Computed values

At the LAK on r²SCAN geometries level, an O atom (bonded to 1 In, 2 Ga and 1 Zn; to 1 In and 2 Ga without the defect; 3.56 Å from the defect) at an O vacancy (charge 0; the missing O was bonded to 3 In and 1 Zn; nearest metals In at 1.7 Å, Zn at 1.7 Å, In at 2.3 Å, In at 2.6 Å and Ga at 3.6 Å) in amorphous InGaZnO4 (remark: such values missed their lab check; a learned potential made the glass) shows a ¹⁷O QCC (C_Q) of 3.54 MHz.